First-principles data

crystal, case, functional, net upward shift of the sulfur atom 9.6 fs into the trajectory [angstrom], net upward shift of the sulfur atom 21.47 fs into the trajectory [angstrom], net upward shift of the sulfur atom 37.21 fs into the trajectory [angstrom], net upward shift of the sulfur atom 54.62 fs into the trajectory [angstrom], net upward shift of the sulfur atom 84.21 fs into the trajectory [angstrom], net upward shift of the sulfur atom 122.43 fs into the trajectory [angstrom]
clean Cu(111) surface after addition of 18.2 S/nm², "recoil ejection of S from the surface, single recoil event of 5.235 eV, outermost S knocked outward at 0° to the surface normal, 3 S-Cu bonds to the substrate, 0.66 nm² supercell at 0 K", r2SCAN molecular dynamics, 0.52, 1.05, 1.57, 2.01, 2.54, 3.02